{"formula": "2H-WSe2", "sg": "P63/mmc, no. 194", "case": "-1% isotropic strain within the (0001) plane", "experiment": "unstrained WSe2 (2H, P63/mmc): band gap 1.2 eV (bulk, indirect)", "xc": "r²SCAN0", "calculated bandgap energy [eV]": 2.13}
{"formula": "orthorhombic TiVP2", "sg": "Imm2, no. 44", "case": "ε_biax = +2.4% in the (010) plane, all other strains zero", "xc": "DFT-PBE", "calculated bandgap energy [eV]": 0.00}
{"formula": "Sn2SSe", "case": "sheet", "xc": "DFT-PBEsol", "calculated bandgap energy [eV]": 0.94}
{"formula": "orthorhombic CdZnSnO4", "sg": "Imma, no. 74", "xc": "PBE+D3(BJ)", "calculated bandgap energy [eV]": 0.56}
{"formula": "tetragonal K2ZrWO6", "sg": "P4/mmm, no. 123", "case": "9 GPa", "xc": "revTPSS", "calculated bandgap energy [eV]": 0.00}
{"formula": "tetragonal Mn3Sn", "sg": "I4/mmm, no. 139", "case": "+3.6% isotropic strain within the (001) plane", "experiment": "unstrained Mn3Sn (P63/mmc): band gap 0 eV (a metal, no gap)", "xc": "MS2", "calculated bandgap energy [eV]": 0.00}
{"formula": "hexagonal Pt2Cu3", "sg": "P63/mmc, no. 194", "xc": "r²SCAN+SOC", "calculated bandgap energy [eV]": 0.00}
{"formula": "orthorhombic TiNb3O8", "sg": "Immm, no. 71", "case": "-3% isotropic strain within the (001) plane", "xc": "RPBE", "calculated bandgap energy [eV]": 0.00}